ordered Cd₀.₂₅Hg₀.₇₅Se (Pm3̄m) | mBEEF (remark: doubtful: the cell and its end members may not have kept one structure) | formation energy referenced to the Fm3̄m phases of CdSe and HgSe 1.822 meV per atom